At the transition-state theory on rev-vdW-DF2//r²SCAN+rVV10 level, the reaction [C2H3O2]* + Ru(dmpd)2 → dmpd* + [C2H3O2]Ru(dmpd) (Ru(dmpd)2 = bis(2,4-dimethylpentadienyl)ruthenium) at a full inhibitor layer of acetic acid (bound by AcOH + OH* → C2H3O2* + H2O; 0.7 per nm²) on methylated amorphous SiO2 (a model of SiOCH), with 2.8 Si-CH3 and 1.4 OH per nm² (1.45 nm² cell, gas at 10 Pa) (remark: not checked against measurements; a higher saddle may lie on the way; a spectator ligand has slipped on or left its metal; from a constrained structure, not a true saddle; one patch of a glass that a learned potential made; the by-product is still bonded; the slab may have a lower form; with estimated vibrations) shows a log10 of net reaction events per site per second at 150 °C, disregarding competing reactions of -37.9, a log10 of net reaction events per site per second at 250 °C, disregarding competing reactions of -30.8 and a log10 of net reaction events per site per second at 350 °C, disregarding competing reactions of -26.0.